formula, case, theory, remark, vibrational frequency in the harmonic approximation [1/cm]
"Si(100)-(2×1) with coadsorbed OH and H (one pair per dimer, all OH along one edge of the dimer row)", "loss peak (mostly the O-H stretch of OH bonded to Si) in the infrared difference spectrum (after less before, reacting groups only, field normal to the surface, 20 cm-1 line width) of the step O-H* + Hf(NEtMe)4 → O-Hf(NEtMe)3* + HNEtMe, cell area 1.2 nm²", r2SCAN+rVV10, the product may have lower forms, 3782
alpha-cristobalite SiO2 (101) surface carrying 4.9 × 10¹⁴ single silanols/cm², "loss peak (mostly the O-H stretch of weakly hydrogen-bonded OH bonded to Si) in the infrared difference spectrum (after less before, reacting groups only, field normal to the surface, 20 cm-1 line width) of the step O-HfCl3* + H2S → O-HfCl2(SH)* + HCl (earlier: HfCl4 binds at O-H and loses Cl as HCl), cell area 1.6 nm²", r2SCAN+rVV10, such values missed their lab check in r2SCAN+rVV10; the product may have lower forms, 3634